First-principles data

DFT (LDA) gives a neutral In vacancy in Pd2ZnIn in P4/mmm (32-atom cell, from the pure elements) (remark: doubtful: it includes the strain energy of another functional's geometry) a defect formation energy of 1.8 eV.
r2SCAN+D3(BJ) predicts that Zr(Hf)⁰ (site 1 of 2) in monoclinic Hf₂ZrTaS₈ in P2/m (24-atom cell, from the pure elements) has a defect formation energy of 0.1 eV.
DFT (LDA) gives Teᵢ⁰ in triclinic ordered Sn₀.₃₇₅Ge₀.₆₂₅Se₀.₁₂₅Te₀.₈₇₅ in P1 (32-atom cell, from the pure elements) (remark: doubtful: it includes the strain energy of another functional's geometry) a defect formation energy of 2.4 eV.
HSE06+D3(BJ) gives a neutral Se-on-S antisite (site 2 of 2) in Hf4S2Se5Te in P3m1 (48-atom cell, from the pure elements) (remark: doubtful: it includes the strain energy of another functional's geometry) a defect formation energy of 0.5 eV.
PET-OMAD-S (machine-learned potential) predicts that Pt(Ge)⁰ in orthorhombic PtGeTe in Pca2₁ (24-atom cell, from the pure elements) has a defect formation energy of 2.3 eV.
DFT-PBEsol gives a neutral Pt-on-Ru antisite (next to 3 Rh and 9 Ru) in Ru3RhPt2 in P3m1 (54-atom cell, from the pure elements) a defect formation energy of 0.1 eV.
mBEEF gives V(W)⁰ in cubic TiW₂ in Fd-3m (24-atom cell, Ti-rich) (remark: doubtful: it includes the strain energy of another functional's geometry) a defect formation energy of 3.8 eV.
SCAN gives a neutral Br interstitial in AcBr2I in Cmcm (24-atom cell, from the pure elements) (remark: doubtful: it includes the strain energy of another functional's geometry) a defect formation energy of 1.7 eV.
DFT-r2SCAN gives V(Te)⁰ (next to 1 Cd and 5 Sn) in tetragonal CdSn₄Te₅ in I4/mmm (50-atom cell, from the pure elements) a defect formation energy of 2.2 eV.
DFT-PBEsol gives V(Co)⁰ in trigonal IrCoCu₂Al₆ in P3m1 (40-atom cell, from the pure elements) a defect formation energy of 1.8 eV.
DFT-PBEsol predicts that Cu(In)⁰ in trigonal CaCuIn in P31m (27-atom cell, from the pure elements) has a defect formation energy of 1.1 eV.
SevenNet-l3i5 (machine-learned potential) predicts that Beᵢ⁰ in tetragonal RbBe₄As₃ in P4/mmm (64-atom cell, from the pure elements) has a defect formation energy of 1.2 eV.
HSE06+D3(BJ) gives V(Se)⁰ (6-fold site) in monoclinic Zr₅P₂Se₄ in C2/m (33-atom cell, from the pure elements) (remark: doubtful: it includes the strain energy of another functional's geometry) a defect formation energy of 5.3 eV.
DFT-PBEsol predicts that a neutral O interstitial in Ir2HgO6 in P-31m (27-atom cell, from the pure elements) (remark: doubtful) has a defect formation energy of 1.2 eV.
rev-vdW-DF2 gives Zn(Sc)⁰ in cubic LaScZn₄ in F-43m (24-atom cell, from the pure elements) (remark: doubtful: it includes the strain energy of another functional's geometry) a defect formation energy of 0.4 eV.
DFT-PBEsol gives V(O)⁰ in a sheet of CuAsO₂ (32-atom cell, from the pure elements) a defect formation energy of 3.5 eV.